Computed values

Compound	System	Functional	Remark	Result
Si solute at the Σ5(310)[001] STGB in bcc W	lowest-energy interstitial site, one solute atom per 0.79 nm²	r²SCAN	this method missed its lab check	energy change on moving the solute from a substitutional site in bulk W to the segregation site -1.14 eV
F at the coincidence interface of W(001) with TiN(001)	one solute atom per 0.80 nm², matched at 8:9 surface cells, rotated by 45°, TiN strained by -0.2% and -0.2%	RPBE	not checked against measurements; an idealized interface, with no sites tried inside the TiN	impurity segregation energy from substitutional solution in bulk tungsten, energetically most favourable site (negative if bound) -4.72 eV